Calculated properties

- Au2 Ca1 Mg4 (#136), Na substitutional on Ca (NaCa), 1 out of 4: DFT-r2SCAN length of lattice vector a 8.350 Å, c 4.413 Å, ⟨d_NN⟩ (dopant site, 18-fold coordination) 3.588 Å, relative change in volume per atom 0.277 %
- As1 La1 Pt1 (#194), neutral vacant Pt site (VPt), 24 atoms per supercell: optB88-vdW D(E) averaged from about 0.4 eV below to about 0.4 eV above E_F 0.389 states/eV per atom